Computed values

amorphous In-Ga oxide (In:Ga = 3:1), In atom (bonded to 6 O at 2.09 to 2.21 Å), defect-free, quenched sample 1; HSE06 on r²SCAN geometries (remark: such values missed their lab check, which had only other elements; a learned potential made the glass); quadrupole coupling C_Q of ¹¹⁵In 144 MHz
clean (100)-oriented TiN surface, reaction MoCl5 → MoCl5* (between the inhibitors) at a full inhibitor layer of methanethiol (bound by MeSH → CH3S* + ½ H2; 6.2 per nm²), less one molecule per cell,, 1.78 nm² supercell; optB88-vdW//r²SCAN+rVV10 (remark: not checked against measurements); reaction energy (from the separated reactants to the adsorbed products) -2.07 eV
the reaction Sc(Me-amd)3(g) + 3 [Al(CH3)2Cl]2(g) → Al3Sc(s) + 3 Al(CH3)Cl2(g) + 3 CH3CHNCH3(g) + 9/2 C2H4(g) + 3 HCN(g) + 6 H2(g), Me-amd: N,N'-dimethylacetamidinate; optB88-vdW//rev-vdW-DF2 (remark: this method missed its lab check, putting depositions too far uphill); electronic reaction energy 17.58 eV; reaction free energy with each gas at 1 bar (200 °C) 5.93 eV; reaction free energy with each gas at 1 bar (300 °C) 3.86 eV; reaction free energy with each gas at 1 bar (400 °C) 1.80 eV
NiSi in Pnma, free-standing 0.84 nm thick (001) film, 12 atomic layers, both faces Si-terminated and cut 0.59 Å above the next Ni layer, 300 K, current along [010]; PBEsol on rescaled r²SCAN geometries (remark: not checked against measurements; a slightly lower magnetic state may exist); ballistic conductance per width 6.83 G₀/nm; ballistic conductance per cross-sectional area 0.635 ×10¹⁵ S/m²; ratio to the bulk's ballistic conductance per area 1.10; ratio to the bulk's conductivity (at the same constant relaxation time) 0.816
polar Pca2₁ phase of HfO2 with 12.5 cat.% Sc and 12.5 cat.% Ta, cell and ions relaxed to zero stress, single Hf24Sc4Ta4O64 SQS cell, single-domain state, 1 along the long axis, 3 along P measured from the fluorite phase; DFT-PBEsol (remark: not checked against measurements); piezoelectric constant e33 -1.33 C/m²; piezoelectric constant e31 -1.83 C/m²; piezoelectric constant e32 -1.49 C/m²; piezoelectric constant e15 -0.31 C/m²; piezoelectric constant e24 0.68 C/m²
h-BN-like AlN with 4.17% B substitution on the cation sublattice, layers constrained to be planar, epitaxial constraint: wurtzite-phase (0001), biaxial strain +3%, single quasirandom configuration, Al46B2N48; HSE06 on r²SCAN+rVV10 geometries (remark: this method missed its lab check); calculated band gap (counting any defect levels) 4.6 eV
gas-phase ion-pair formation e⁻ + GeH2(NMe3) → GeH(NMe3)⁺ + H⁻ + e⁻; r²SCAN-D4//ωB97X-D3(BJ) (remark: not checked against measurements); thermochemical threshold energy at 0 K 8.39 eV
Ru(0001) surface with a monolayer of hydrogen adsorbed at fcc hollow sites, C atom (in C2H2F3O2; bonded to H, 2 O and C) of reacted CF3COOH (turned into C2H2F3O2 (with H from the slab, on Ru)), surface coverage 0.99 nm⁻²; RPBE ΔSCF on r²SCAN+rVV10 geometries (remark: its lab check passed, but had no case like this; other products may be lower); core-level C 1s binding energy (from the Fermi level, calibrated to one measured line) 287.88 eV